* Ta4W3Ru (space group C2/m, No. 12): MACE-MPA-0 (machine-learned potential) heat of formation -0.20 eV per atom
* DyOF (space group R-3m, No. 166): HSE06 N(E) within ~0.2 eV of EF 1.082 states/eV per atom, spin polarization near the Fermi level -100 %, largest on-site spin moment 4.934 μ_B
* InAl2As2Sb (space group Cm, No. 8): PBEsol bulk modulus B0 60 GPa
* BaZnSb2 (space group P4/nmm): PET-OMAD-S (machine-learned potential) volume 29.1 Å^3/atom
* MgIn2Se4 (space group P-42m, No. 111): PBEsol single-crystal elastic constant C33 39.20 GPa, single-crystal elastic constant C44 21.73 GPa, νH 0.287, polycrystalline longitudinal sound velocity 3.340 km s⁻¹, aggregate shear-wave velocity VS 1.826 km s⁻¹, elastic-constant Debye temperature TD 200.0 K
* MnP-type NiSi (space group Pnma), +1.8% shear strain between [001] and [100]: OFR2 N(E) within ~0.2 eV of EF 0.276 states/eV per atom, E(ε) − E(0) 1.737 meV atom⁻¹, σ_shear 2.594 GPa
* Al2Cu3 (space group R-3m, No. 166): PBEsol N(E) within ~0.2 eV of EF 0.244 states/eV per atom
* V3Fe2Co3 (space group Pm, No. 6): PBEsol (remark: doubtful) mass density 8.249 g/cc, average nearest-neighbor distance 2.370 Å, a 2.469 Å, cell length b 4.012 Å, lattice constant c 9.006 Å, β angle of the conventional unit cell 95.28 degrees